At the MACE-MPA-0 (machine-learned potential) level, Cs₂IrCl₄IBr (I4mm, no. 107) shows an enthalpy of formation of -1.25 eV per atom.

At the SevenNet-l3i5 (machine-learned potential) level, BaOsF₆ (R3̄m, no. 166) shows a bulk modulus B0 of 46 GPa.

At the HSE06 level, Zr₄MoGa₃ (I4/mcm, no. 140) (P = 16 GPa) shows a DOS near EF (about ±0.4 eV) of 0.665 states/eV per atom.

According to GGA-PBEsol, NiAs-type NbS (P6₃/mmc, no. 194) (-2.25% strain along [112̄0], no Poisson relaxation) has a DOS near EF (about ±0.2 eV) of 0.641 states/eV per atom, a Fermi-surface average of vF of 5.331 10⁵ m/s, a total energy per atom referenced to zero strain of 6.297 meV/atom and a uniaxial stress (tension positive) of -6.256 GPa.